DFT results

1. In3PAsSb(010) slab in Cm, 8.7 Å film: DFT (r2SCAN) mean nearest-neighbour (NN) spacing 2.602 Å, slab thickness d between the centres of the outermost atoms 7.500 Å, minimum atomic pair distance r_min 2.522 Å
2. ScSbSeTe2 in R3m, ultrathin sheet, 3 layers: PBE+D3(BJ) mean nearest-neighbour (NN) spacing 2.873 Å, z_max − z_min of the atomic positions 26.60 Å, average interlayer spacing 9.832 Å
3. PdRu3 in Pm-3m, (111) surface, 17.5 Å film: DFT-PBEsol mean nearest-neighbour (NN) spacing 2.628 Å, slab thickness d between the centres of the outermost atoms 15.31 Å, minimum atomic pair distance r_min 2.566 Å
4. Nb3CN2(001) slab in Immm, 4.7 Å film: DFT-PBEsol mean nearest-neighbour (NN) spacing 2.133 Å, slab thickness d between the centres of the outermost atoms 3.044 Å, minimum atomic pair distance r_min 2.091 Å
5. YScN2 in P4/mmm, (110) surface, 21.3 Å film: DFT-PBE mean nearest-neighbour (NN) spacing 2.302 Å, slab thickness d between the centres of the outermost atoms 19.03 Å, minimum atomic pair distance r_min 2.144 Å
6. MnP-type RhGe(100) slab, 8.5 Å film: DFT-PBEsol mean nearest-neighbour (NN) spacing 2.446 Å, slab thickness d between the centres of the outermost atoms 7.531 Å, minimum atomic pair distance r_min 2.415 Å
7. ordered Hf0.5Ti0.5O2(001) slab in C2/m, 14.5 Å film: DFT-PBEsol mean nearest-neighbour (NN) spacing 1.931 Å, slab thickness d between the centres of the outermost atoms 13.04 Å, minimum atomic pair distance r_min 1.803 Å
8. Mn2CoAu(110) slab in P4/mmm, 8.4 Å film: DFT-PBEsol (remark: not the ground state) mean nearest-neighbour (NN) spacing 2.494 Å, slab thickness d between the centres of the outermost atoms 6.274 Å, minimum atomic pair distance r_min 2.345 Å